Calculated properties

Compound & Symmetry & System & Method & Remark & Average DOS within approximately ±0.4 eV of the Fermi level [states/eV per atom] \\
\hline
La3Sb & Pm-3m & neutral Sb interstitial, 32-atom cell & DFT-r2SCAN & - & 1.041 \\
Hf3Ge2 & P4/mbm & La substituting for Hf (4-fold site), 1 in 18 & mBEEF & - & 0.647 \\
TiCoPtAl & I-4m2 & Hf substituting for Ti, 1 in 8 & HSE12s & doubtful: the average over energy may be far from the value at the Fermi level itself, and can even change the other way & 0.102 \\
PtW & Amm2 & $\mathrm{Co_{Pt}}$ (next to 4 Pt and 8 W), 1/18 substitution & BEEF-vdW & - & 0.642 \\
ordered Hf$_{0.5}$Zr$_{0.5}$CuSn$_2$ & P4mm & $\mathrm{Sc_{Zr}}$, 1/4 substitution & DFT-HSE06 & - & 0.350 \\
Sc9HfAl2 & P4/mmm & neutral Al vacancy, 24-atom cell & MVS & - & 1.331 \\
Ag$_7$Au$_3$In$_2$ & P3m1 & $\mathrm{Li_{Ag}}$ (site 1 of 7), 1/28 substitution & DFT-PBEsol & - & 0.318 \\
NbTe$_4$Zr & P-3m1 & $\mathrm{Ta_{Nb}}$, 1/4 substitution & DFT (LDA) & - & 0.524 \\